crystal & symmetry & functional & plasma frequency [eV] & rms Fermi velocity [×10⁵ m/s] & resistivity times mean free path [×10⁻¹⁶ Ω m²] & lowest plasma frequency [eV] & highest plasma frequency [eV] & resistivity times mean free path along best axis [×10⁻¹⁶ Ω m²] \\
\hline
orthorhombic Cu₃AuIn & #74 & r2SCAN meta-GGA & 7.05 & 10.2 & 10.6 & 6.49 & 7.37 & 9.76 \\
tetragonal BaPt₂Ge₂ & #139 & r2SCAN meta-GGA & 5.21 & 7.12 & 14.2 & 2.79 & 6.07 & 10.9 \\